With r2SCAN+U, we obtain for CuCoP2O7 [P1] an E(VB) − E(VB−1) in the spin channel of the valence-band maximum of 0.02 eV. Calculations on the sodium bismuth iridium oxide NaBi2IrO6 [P21/c, monoclinic] with r2SCAN meta-GGA yield an E(VB) − E(VB−1) in the spin channel of the valence-band maximum of 0.08 eV. Calculations on Ca2O2F5 [Cmmm, orthorhombic] with r2SCAN meta-GGA yield an E(VB) − E(VB−1) in the spin channel of the valence-band maximum of 0.35 eV and an energy separation between the spin-up and spin-down valence-band maxima of 0.07 eV. Calculations on BaAgCmTe3 [Cmcm, orthorhombic] with r2SCAN+rVV10 yield an E(VB) − E(VB−1) in the spin channel of the valence-band maximum of 0.00 eV.